DFT results

We ran PBEsol on the magnesium lanthanum cadmium phosphide Mg2LaCdP3 in P63/mmc and found that its hole conductivity effective mass (directional harmonic mean) is 0.215 m₀, its VRH shear modulus G is 33.81 GPa, its Young's modulus (Voigt–Reuss–Hill average) is 86.52 GPa, its elastic constant C11 is 130.5 GPa and its elastic constant C12 is 49.70 GPa.
When the sodium hafnium zirconium nitride Na2HfZr3N6 in Cm is calculated with r2SCAN (remark: doubtful), the hole conductivity effective mass (directional harmonic mean) is 0.505 m₀.